First-principles data

When a Cl atom (bonded to 3 Co of the surface; one of 2 alike) of reacted SOCl2 (split into S (on Co), O (on Co) and 2 × Cl (on Co)) on clean Co(0001) (coverage = 1.19/nm2) is calculated with r2SCAN+rVV10 (remark: other products may be lower), the d_min(Cl_ads–Co_surf) is 2.31 Å, the max. Cl-Co bond length (adsorbate-substrate) is 2.36 Å and the vertical position with respect to the top non-H surface atom prior to adsorption is 1.9 Å.